First-principles data

With DFT-r2SCAN, we obtain for the H–vacancy complex (Hᵢ–V_As) in B3 aluminium arsenide (net charge -2 e) (remark: such values missed their lab check, which had only other elements; one k-point can split like atoms by about 0.3 eV) an initial-state Al 2p binding-energy shift from the perfect crystal (one atom 0.6 Å from the defect's centre) of -0.96 eV, an initial-state Al 2p binding-energy shift from the perfect crystal (mean over 2 atoms 2.7 Å from the defect's centre) of -1.23 eV, an initial-state Al 2p binding-energy shift from the perfect crystal (one atom 2.9 Å from the defect's centre) of -0.71 eV, an initial-state Al 2p binding-energy shift from the perfect crystal (mean over 2 atoms 4.1 Å from the defect's centre) of -0.65 eV and an initial-state Al 2p binding-energy shift from the perfect crystal (one atom 5.1 Å from the defect's centre) of -0.47 eV.
With DFT-r2SCAN, we obtain for the Cl–Ca complex (ClO–CaAl) in alpha-aluminum(III) oxide (space group R3̄c) (net charge 0 e) (remark: such values missed their lab check, which had only other elements) an initial-state Al 2p binding-energy shift from the perfect crystal (one atom 2.4 Å from the defect's centre) of -0.02 eV, an initial-state Al 2p binding-energy shift from the perfect crystal (one atom 2.5 Å from the defect's centre) of 0.05 eV and an initial-state Al 2p binding-energy shift from the perfect crystal (one atom 3.1 Å from the defect's centre) of 0.17 eV.
With DFT-r2SCAN, we obtain for the C–C complex (CN–CN) in wurtzite aluminium nitride (net charge 0 e) (remark: such values missed their lab check, which had only other elements) an initial-state Al 2p binding-energy shift from the perfect crystal (one atom 1.5 Å from the defect's centre) of -0.24 eV, an initial-state Al 2p binding-energy shift from the perfect crystal (one atom 2.0 Å from the defect's centre) of -0.33 eV, an initial-state Al 2p binding-energy shift from the perfect crystal (mean over 2 atoms 2.5 Å from the defect's centre) of -0.36 eV, an initial-state Al 2p binding-energy shift from the perfect crystal (mean over 2 atoms 2.9 Å from the defect's centre) of -0.03 eV and an initial-state Al 2p binding-energy shift from the perfect crystal (one atom 3.3 Å from the defect's centre) of 0.54 eV.